baddeleyite-type hafnium(IV) oxide, complex of Al at the Hf position and a H interstitial, M_tot = 1 μ_B at q = -1, M_tot = 0 μ_B at q = -2, metastable state at q = -1
functional: HISS
remark: one charge is never the lowest (negative U); it has rearranged away from the named sites; such values missed their lab check
vertical emission energy for recombination of a conduction band electron with the defect in charge state -1: 1.11 eV
E_abs for electron photoemission to the conduction band from q = -2 (vertical): 5.06 eV

monolayer of GeS isostructural with SnS, at +2% strain along the armchair axis with the other axis held, uniform polarization reversal at fixed lattice, s is the path length over all atoms
functional: r2SCAN+rVV10
remark: not checked against measurements
ferroelectric displacement of the metal ions along armchair at s = 0.24 Å: 0.61 Å
ferroelectric displacement of the metal ions along armchair at s = 0.43 Å: 0.49 Å
ferroelectric displacement of the metal ions along armchair at s = 0.74 Å: 0.27 Å
ferroelectric displacement of the metal ions along armchair at s = 1.26 Å: 0.01 Å
ferroelectric displacement of the metal ions along armchair at s = 1.58 Å: 0.00 Å

Ir(111), with a quarter layer of O in fcc hollows (2×2), C atom (in C2H5; bonded to 3 H and C) of reacted ZnEt2 (split into C2H5Zn (on Ir) and C2H5 (on Ir)), coverage 0.98 per nm²
functional: RPBE ΔSCF on r2SCAN+rVV10 geometries
remark: not checked against measurements; other products may be lower
C 1s core-electron binding energy shift (ΔCEBE) from C bonded to 3 H and C in an isolated ZnEt2 molecule, with the adsorbate-free slab's work function added: -1.43 eV

Si(111):H with one H on every top-layer Si atom, after uptake of 1.7 HF per nm², reaction HF(g) → HF(surface, split or whole), 1.15 nm^2 surface supercell
functional: r2SCAN+rVV10
remark: this method missed its lab check on metals; a rebuilt layer, which a real surface needn't reach
cumulative average reaction energy up to this coverage, starting from zero: -0.91 eV
average reaction energy from 0.9 per nm² to this coverage: -1.34 eV

amorphous In-Ga-Zn oxide (In:Ga:Zn = 2:2:1), O atom (bonded to 3 In and 1 Zn; 3.22 Å from the defect) at interstitial H (charge -1; as a hydroxyl; nearest metals Ga at 2.7 Å, In at 2.7 Å, In at 2.8 Å, In at 2.9 Å and In at 3.1 Å)
functional: HSE06 on r2SCAN geometries
remark: such values missed their lab check; a learned potential made the glass; metals trap two of the electrons, and in HSE06 such forms are almost never as stable as charge +1
C_Q(¹⁷O): -1.64 MHz

polar orthorhombic (Pca21) HfO2 with Sr on 3.12% of the cation sites and compensating vacancies on 1.56% of the O sites, on a (001) polar-phase template at +1% epitaxial strain, in its own energetically favored orientation, one Hf31SrO63 quasirandom configuration
functional: r2SCAN+rVV10
average QTAIM atomic charge of Sr: 1.59 e
average QTAIM atomic charge of Hf: 2.73 e
average QTAIM atomic charge of O: -1.37 e

a-InGaZnO4, Ga atom (neighbours O at 1.83, 1.83, 1.84 and 1.89 Å; nearest metal Zn at 2.94 Å; 2.18 Å from the defect) at an O vacancy (charge +2; the missing O was bonded to 3 In and 1 Ga; nearest metals Ga at 2.2 Å, In at 2.2 Å, In at 2.3 Å, In at 2.6 Å and Ga at 3.4 Å)
functional: LAK ΔSCF on r2SCAN geometries
remark: not checked against measurements; a learned potential made the glass; without the cell's charged background, about 0.2 eV higher per unit of positive charge
Ga 2p XPS binding energy shift vs. the mean over Ga atoms in the defect-free film: 0.82 eV

N atom in an interstitial site of the asymmetric 70° (10 -6 -4 1)/(8 -6 -2 -9) GB in hcp Ru, site no. 42 of 130 in order of increasing energy from a machine-learning potential, 0.99 solutes per nm²
functional: PBEsol + Landauer transport
remark: the same calculation in r2SCAN missed its lab check on pure metals' clean boundaries
segregation-induced change in GB specific resistance: 0.072 fΩ m²
specific resistance: 0.835 fΩ m²
⟨R⟩ for electrons impinging from the (10 -6 -4 1) grain: 53.9 %
⟨R⟩ for electrons impinging from the (8 -6 -2 -9) grain: 59.5 %
ballistic Landauer conductance per unit area: 0.6796 ×10¹⁵ S/m²